CCHCHCCHCHC(ads) on Rh(211)
functional: r²SCAN+rVV10//rev-vdW-DF2
remark: the same calculation in rev-vdW-DF2 missed its lab check; the slab's lower magnetic state isn't used
ΔEf [CH4(g)/H2(g) reference]: 6.54 eV

elementary step Si2H6* → SiH3SiH2* + H* on Si-covered Mo(110) with 10.7 preadsorbed Si atoms per nm², slab area 1.12 × 10⁻¹⁴ cm² per cell
functional: harmonic transition-state theory on rev-vdW-DF2
remark: this method missed its lab check on clean surfaces' barriers
log10 of the forward rate coefficient in s⁻¹ at 200 °C: 10.6
log10 of the forward rate coefficient in s⁻¹ at 300 °C: 10.8
log10 of the forward rate coefficient in s⁻¹ at 400 °C: 11.0
log10(k_rev/s⁻¹) at 300 °C, per site at unit coverages: 2.0
log₁₀ of the surface reaction probability per collision from the gas phase at 300 °C: -1.1

CO2 on H-terminated 4H-SiC(0001), all top-layer Si dangling bonds capped by H, molecular adsorption, coverage 1.02 nm⁻²
functional: r²SCAN+rVV10
nearest nonbonded approach of adsorbate C to surface H: 2.86 Å
maximum change in C–O bond length upon adsorption: 0.001 Å

a-InGaZnO4 (6.9 OH/nm²), N atom (in C8H25N4Zr; bonded to 2 C and Zr; one of 2 alike) of reacted Zr(NMe2)4 (turned into C8H25N4Zr (with H from the slab, on Ga and O)), 0.86 nm⁻² coverage
functional: r²SCAN ΔSCF on r²SCAN+rVV10 geometries
remark: its lab check passed, but had no case like this; one small patch, and a learned potential made the glass; the surface is metastable, as it has a lower form; other products may be lower
BE(N 1s) relative to E_vac of the surface prior to adsorption (single-line experimental calibration): 402.26 eV

bare MgO(100), O atom (bonded to C, and to Mg of the surface; accepting an H bond from O) of intact adsorbed acetylacetone (enol), coverage 0.71 per nm²
functional: PBEsol ΔSCF on r²SCAN+rVV10 geometries
remark: not checked against measurements; at best metastable, as a reacted form is lower; less sure, as electrons probably drifted into a level that the hole pulls down
O 1s core-level shift vs. C-bonded O in gaseous Hacac: -0.21 eV

pristine p(2×2)-reconstructed Si(100) with buckled dimers, C atom (bonded to 3 H and O) of intact adsorbed SiMe3(OMe), 0.85 nm⁻² coverage
functional: HSE06 ΔSCF on r²SCAN+rVV10 geometries
remark: its lab check passed, but had no case like this; at best metastable, as a reacted form is lower; less sure, as electrons probably drifted into a level that the hole pulls down
BE(C 1s) relative to E_vac of the surface prior to adsorption (single-line experimental calibration): 292.06 eV

originally bare GaN(10-10) in which 2.0 N per nm² were replaced by 3 Cl apiece, reaction N(surface) + 3/2 Cl2(g) → 3 Cl(surface) + 1/2 N2(g), periodic surface cell, 0.99 nm² in area
functional: rev-vdW-DF2//r²SCAN+rVV10
remark: not checked against measurements
ΔEr averaged over coverage from 0 to this value: -5.65 eV

alpha-quartz SiO2 (P3221), As on O's site
functional: DD-RSH-CAM
remark: the carriers may be the host's own; a charge may not be stable; the host's gap may be too wide; this method missed its lab check
trap level Et − Ev (4+/3+): 2.48 eV
trap depth Ec − Et (4+/3+): 8.45 eV

β-Si3N4(0001) with 6.0 NH2 and 6.0 NH per nm², reaction N-H* + SiH(NMe2)3 → N-SiH(NMe2)2* + HNMe2 (first ligand exchange), 1.50 nm² cell
functional: ωB97M-V//r²SCAN+rVV10
remark: not checked against measurements
pre-reaction adsorption energy, negative when bound: -0.66 eV
E(separated products) − E(separated reactants): -0.55 eV
reaction energy from separated reactants to adsorbed products, before desorption: -0.94 eV
energy of desorption of the gaseous product: 0.39 eV

In3AlAs4 (P-43m), W on Al's site, an ordered alloy
functional: r²SCAN+rVV10 with HSE06 band edges
remark: spin-orbit coupling matters here, and is left out; less sure for a partly filled d or f shell; a charge may not be stable
trap level Et − Ev (2+/+): 0.02 eV
trap depth Ec − Et (2+/+): 1.02 eV

CCCCC adsorbed on the Si-terminated CoSi2(111) surface
functional: RPBE//rev-vdW-DF2
remark: the same calculation in rev-vdW-DF2 missed its lab check; the surface itself rearranges
ΔEf [CH4(g)/H2(g) reference]: 11.00 eV

slab model of the orthorhombic Pca21 ZrO2 (001) surface (free-standing, 6 cation layers), polar axis: c, biaxial strain: -1.5%, adsorbates per 26 Å² cell: 1 OH⁻ (positive face) + 1 H⁺ (negative face)
functional: one-shot HSE06 on r²SCAN+rVV10 orbitals and geometries
remark: not checked against measurements; rough, as the bare film leaves this phase
E_ads per charge pair put on the faces of the bare film by taking up H2O (negative if favourable): -0.721 eV